Computed values

compound, symmetry, case, method, remark, result
amorphous InGaZnO4 quenched at 270 K/ps, -, "O atom (bonded to 2 In and 2 Zn; 2.74 Å from the defect) at an O vacancy holding two H (charge +2; as one H on metal and a hydroxyl; the missing O was bonded to 2 Ga and 1 Zn; nearest metals Ga at 1.8 Å, Zn at 1.9 Å, Ga at 2.4 Å, In at 2.8 Å and Zn at 3.6 Å)", DFT (r2SCAN), such values missed their lab check; a learned potential made the glass; includes a lasting rearrangement of the glass, C_Q (e²qQ/h) of ¹⁷O -2.46 MHz; asymmetry parameter η of the electric field gradient tensor 0.30
isolated system of one neutral niobium atom and one neutral lutetium atom, -, "lowest state identified, atoms colliding head-on, vs. initial relative kinetic energy", scalar-relativistic Hartree-Fock, not checked against measurements, minimum interatomic separation R_min in a collision at 3000 eV 0.516 Å
amorphous Si3N4 surface with 4.3 NH2 nm⁻² and 4.3 NH nm⁻², -, "reaction N-H* + Hf(NMe2)4 → N-Hf(NMe2)3* + HNMe2 (Hf(NMe2)4 = tetrakis(dimethylamido)hafnium) at a full inhibitor layer of methanesulfonic acid (bound by MeSO3H + NH2* → CH3SO3* + NH3; 3.4 per nm²), less one molecule per cell,, 1.16 nm² surface unit cell, gas-phase pressure of 10 Pa", transition-state theory on rev-vdW-DF2//r2SCAN+rVV10, not checked against measurements; its edge-sharing tetrahedra may be unusually reactive; one patch of a glass that a learned potential made; the slab has a lower form; with estimated vibrations, "k_B T² d ln k/dT for the reaction from the adsorbed state at 250 °C 1.45 eV; common logarithm of the forward reaction rate coefficient (per second, from the adsorbed state) at 250 °C -0.8; lg(k_rev/s⁻¹), T = 250 °C 9.3; log10 of the reaction probability at 250 °C -18.3"
"TaCl5/monoclinic HfO2(-111) adsorption system, bare surface", -, "intact molecule, surface coverage 0.76 nm^-2", HSE06-D3//r2SCAN+rVV10, not checked against measurements, E_ads (negative for stable adsorption) -3.79 eV
Bi ad-cluster of 4 atoms on Mo(110), -, unreacted with the surface, r2SCAN+rVV10, this method missed its lab check; a much lower form may have been missed, energy of the heaped or upright form less the flat-lying form 5.62 eV
Q³ α-cristobalite SiO2(101) surface (4.9 SiOH nm⁻²), -, "band of the wag of NH2 bonded to Mo (mixed with the Mo-N stretch of NH2 bonded to Mo; one mode per cell) at the reacting site after the step O-MoCl4* + NH3 → O-MoCl3(NH2)* + HCl (earlier: MoCl5 binds at O-H and loses Cl as HCl), in-plane cell area of 1.6 nm²", r2SCAN+rVV10, "the product may have lower forms; less sure, as it couples to atoms that were held", share of the assigned vibration in the band 56 %
amorphous In-Ga oxide (In:Ga = 1:5), -, "Ga atom (with a share of the trapped electrons; neighbours O at 1.88, 1.91 and 2.07 Å; nearest metal In at 2.81 Å; 1.28 Å from the defect) at an O vacancy (charge 0; the missing O was bonded to 1 In and 3 Ga; nearest metals Ga at 1.3 Å, In at 2.2 Å, Ga at 2.4 Å, Ga at 3.0 Å and In at 3.5 Å)", DFT (r2SCAN), a learned potential made the glass, "gain ΔN_s in sphere-integrated s-state occupation, referenced to the same atom in the defect-free system 0.16"
the gas-phase reaction SiMe2Cl2 + HF → SiMe2FCl + HCl, -, -, ωB97M(2)//PBE0-D3(BJ), not checked against measurements; the barrier from the reactants' complex may be much higher, "ΔH‡ (298 K), one step, relative to separated reactants 113.1 kJ/mol"
"aqueous conversion of [Zn(C3H5NO2S)(H2O)2] (distorted trigonal bipyramidal, singlet, ligand bound by 1 amine N, 1 carboxyl O and 1 thiol S) to [Zn(C3H5NO2S)(H2O)3] (trigonal bipyramidal, singlet, ligand bound by 1 amine N and 1 thiol S)", -, "balanced by liquid water; ligand, in any protonation state: L-cysteinate", ωB97M-V/SMD//B3LYP-D4 with no outer waters, not checked against measurements, ΔG⦵ at 25 °C 11.3 kJ/mol
amorphous phase of In-Ga-Zn-O with 2:3:1 cation stoichiometry, -, "O atom (bonded to 3 Ga; 2.94 Å from the defect) at interstitial H (charge -1; as H on metal; nearest metals Ga at 1.5 Å, Ga at 1.9 Å, Ga at 3.1 Å, Ga at 3.6 Å and In at 3.8 Å)", DFT (r2SCAN), such values missed their lab check; a learned potential made the glass; usually not the lowest form at this charge; includes a lasting rearrangement of the glass, C_Q (e²qQ/h) of ¹⁷O 6.91 MHz; asymmetry parameter η of the electric field gradient tensor 0.50
"Si(100)-(2×1), with one H on each dimer atom", -, "ordered monolayer of the alkene C14H12 (Si-H* + R-CH=CH2 → Si-CH2CH2R*, R = biphenyl-4-yl), 3.38 molecules per nm², 2 per cell", rev-vdW-DF2, -, mean count of surface attachment bonds 1 per molecule; mean bonding distance between carbon in the molecule and silicon in the surface 1.91 Å
aqueous cleavage of the Si-O bond of Si((CH2)3NH2)(OH)2-OSiH3 (a cluster model of a low-k film or a silane's monolayer) by HF with H3O⁺, -, associative route in 1 M pre-associated etchant with 3 extra explicit solvent waters, LC-ωPBE-D3(BJ)/SMD//B3LYP-D4, this method missed its lab check, "ΔG‡(25 °C, largest rise from reactants or any earlier minimum) 46.1 kJ/mol; log10(k_Eyring/s⁻¹) per bond at 25 °C with 1 mol/L pre-associated etchant 4.7"
bulk solid phase of LaCl3, P63/m, etch reaction LaCl3(s) + PMe3(g) → LaCl3(PMe3)(g), r2SCAN+rVV10, -, net reaction energy per atom removed 2.21 eV
Si(CH3)2(CHCH2)* dissociation into Si(CH3)2* and CH2CH* on the Al-terminated θ-CuAl2(001) surface, -, -, rev-vdW-DF2, this method missed its lab check, E_a from the adsorbed reactant 0.79 eV
HCOO on Ru(10-15), -, in-plane cell area 1.35 nm², optB88-vdW//rev-vdW-DF2, lies above a mixture of thinner and denser layers in rev-vdW-DF2, "adsorbate formation energy, averaged over all adsorbates at 8.1/nm², with respect to H2O(g), CH4(g) and H2(g) 0.68 eV"